Simulation summary

We ran r2SCAN on monoclinic LaMg11Ni (C2/m, No. 12) and found that its average QTAIM atomic volume of La is 29.3 Å³, its average QTAIM atomic volume of Mg is 14.9 Å³ and its average QTAIM atomic volume of Ni is 68.9 Å³.